First-principles data

Cs2HgO2 (I4/mmm)
functional: DD-r²SCANH with spin-orbit coupling
calculated energy gap: 5.0 eV

Tl2Ti4(NO4)(PO4)5 (C2)
functional: HSE06
calculated energy gap: 4.0 eV

Sr2Bi2S5 (P-3m1)
functional: DD-RSH-CAM with spin-orbit coupling
calculated energy gap: 1.4 eV

In3SbS2 (Cc)
functional: r²SCAN+rVV10
calculated energy gap: 0.4 eV

CuAu-ordered CuGaS2 (P-4m2)
functional: r2SCAN
calculated energy gap: 0.9 eV
lab value: CuGaS2 (chalcopyrite, I-42d): band gap = 2.44 eV

CaPr2Te4 (I-42d)
functional: HSE06
remark: 4f levels left out
calculated energy gap: 1.7 eV

Ca7V3N9 (P21/m)
functional: HSE06
calculated energy gap: 1.2 eV

Ag2MgGeO4 (I-4)
functional: an optimally tuned hybrid with spin-orbit coupling
calculated energy gap: 3.5 eV

C3H3O3N7 (P-1)
functional: HSE06
calculated energy gap: 4.2 eV

ThTiGe3 (P63/mmc)
functional: r2SCAN
calculated energy gap: 0.0 eV

Ga4Sb3As (I-42m)
functional: HSE06
calculated energy gap: 0.9 eV
lab value: GaAs0.25Sb0.75 (alloy, F-43m): band gap = 0.68 eV (polycrystal, 300 K, optical)

Ca16HfGe15O48 (P-1)
functional: r²SCANh
calculated energy gap: 4.0 eV

KBa16Cu15O24 (Cm)
functional: r²SCANh
calculated energy gap: 3.1 eV

BiScO3 (R3c)
functional: G0W0 with spin-orbit coupling
calculated energy gap: 4.1 eV

Rb2SrBr4 (Pbam)
functional: DD-r²SCANH with spin-orbit coupling
calculated energy gap: 7.2 eV

wurtz-stannite Cu2HgSiS4
functional: an optimally tuned hybrid with spin-orbit coupling
calculated energy gap: 1.9 eV

β′-MoO3
functional: r²SCAN+U+rVV10
calculated energy gap: 2.2 eV
lab value: MoO3 (Pnma): optical gap = 3.05 eV (approximate)

La3Ir2O10 (C2/m)
functional: r2SCAN
calculated energy gap: 0.2 eV

Nd3Si2S8Br (C2/c)
functional: HSE06
remark: 4f levels left out
calculated energy gap: 3.7 eV

Zn11SnW12O48 (C2)
functional: r²SCANh
calculated energy gap: 1.6 eV

Mg3(PO4)2-III
functional: HSE06
calculated energy gap: 7.1 eV

BiGaO3 (R3c)
functional: HSE06
calculated energy gap: 4.2 eV

La4Bi2O (I4/mmm)
functional: r²SCAN+rVV10
calculated energy gap: 0.0 eV

Ba6HfO8 (Fm-3m)
functional: DD-r²SCANH with spin-orbit coupling
calculated energy gap: 4.8 eV